Simulation summary

compound	space group	case	method	remark	semilocal ionisation energy [eV]	semilocal electron affinity [eV]
(0001)-oriented Tl2MgC2O6 surface	R-3m	-	r2SCAN+rVV10	the crystal distorts in a learned potential	5.14	1.48
(211)-oriented Y2Pb2O7 surface	Fd-3m	atoms: as cut	r2SCAN+rVV10	-	5.59	4.07
(110)-oriented BeMgSe2 surface	I-42d	against: ZnSe	r2SCAN+rVV10	-	6.22	3.05
(010)-oriented Nb2TiZnO8 surface	C2/c	against: Si	r2SCAN+rVV10	-	7.46	4.17
(11-20)-oriented HfZnO3 surface	R-3c	-	r2SCAN	-	7.44	3.32
Sc3Si6N11	P4bm	(110) surface, atoms: as cut	r2SCAN+rVV10	-	4.48	1.75
(001)-oriented InAsO3 surface	Pnma	-	r2SCAN+rVV10	-	5.97	3.31
(010)-oriented wurtz-stannite GaCd2AgS4 surface	-	-	r2SCAN+rVV10	-	6.23	4.60
(10-1)-oriented beta-strontium orthosilicate surface	-	-	r2SCAN	-	5.67	0.27
(10-14)-oriented GaLaTe2 surface	R-3m	-	r2SCAN+rVV10	-	3.91	3.24
(100)-oriented Sn2MnO6 surface	Pbcn	-	r2SCAN+U+rVV10	from the mean of two faces 0.4 eV apart	8.55	6.48
(100)-oriented ordered Hg0.5Cd0.5Se surface	P-4m2	-	r2SCAN+rVV10	a learned potential puts a cut that couldn't be used 0.10 J/m² lower	5.67	5.54
strontium magnesium tungstate (Sr2MgWO6)	P21/c	(010) facet	r2SCAN+rVV10	about 1.0 eV less on a face of like energy	6.64	3.18
(110)-oriented ordered Mg0.5Hg0.5S surface	I-42d	-	r2SCAN+rVV10	-	6.35	4.66
(11-20)-oriented In3ScS6 surface	R3	atoms: as cut	r2SCAN+rVV10	-	6.89	4.99
(010)-oriented SnSrS3 surface	Pnma	-	r2SCAN+rVV10	-	6.06	4.98
(010)-oriented monoclinic magnesium tungstate surface	-	atoms: as cut, against: InP	r2SCAN+U	-	6.38	2.44
(310)-oriented ordered Ba0.75Sr0.25TiO3 surface	I4mm	-	r2SCAN	a learned potential puts a cut that couldn't be used 0.13 J/m² lower	5.70	3.45
(10-1)-oriented Ba2SiTe4 surface	P21/m	-	r2SCAN+D3	-	4.13	2.67
(01-12)-oriented NbBiBa2O6 surface	R-3	-	r2SCAN+rVV10	from the mean of two faces 2.3 eV apart	3.62	1.24
(312)-oriented Al4CdSb4S surface	I-4	-	r2SCAN+rVV10	-	5.11	3.58
(121)-oriented Ga2BaAs2 surface	P21/c	-	r2SCAN+rVV10	-	4.04	2.55
MgGa2SnN4	Pmn21	(110) surface, against: water	r2SCAN+rVV10	about 0.6 eV more on a face of like energy	5.60	3.81
BeGeN2	Pna21	(010) surface, against: GaN	r2SCAN+rVV10	-	6.45	2.31